crystal; space group; system; method; remark; average phonon-defect scattering rate at 2 THz [ns⁻¹]; average phonon-defect scattering rate at 3 THz [ns⁻¹]; average phonon-defect scattering rate at 4 THz [ns⁻¹]; average phonon-defect scattering rate at 6 THz [ns⁻¹]; average phonon-defect scattering rate at 8 THz [ns⁻¹]; average phonon-defect scattering rate at 12 THz [ns⁻¹]
4H-SiC; P6_3mc; interstitial Cu (Cu(i)), 4H, q = +1, without phonon-carrier scattering, n_def = 1×10²⁰ cm⁻³; PBEsol (partly with r2SCAN force constants) + T-matrix and Boltzmann transport; "the same calculation in r2SCAN missed its lab check on dopants that give free carriers; the defect's scattering is probably a little low; from a small supercell, whose images affect the defect strongly"; 0.71; 6.6; 84; 120; 73; 69